First-principles data

hydroxylated m-HfO₂(001) at a bridging OH coverage of 7.6 nm⁻², C atom (in C4HF6; bonded to 2 F and C, and to O of the surface) of reacted hexafluorobutadiene (turned into C4HF6 (with H from the slab, on Hf and O)), surface coverage 0.95 nm⁻²; r2SCAN+rVV10 (remark: other products may be lower); shortest bond length C-F: 1.36 Å; longest bond length C-F: 1.38 Å; bond length C-C: 1.53 Å; bond length C-O (to the surface): 1.34 Å; height above the adsorbate-free surface's top heavy atom: 1.2 Å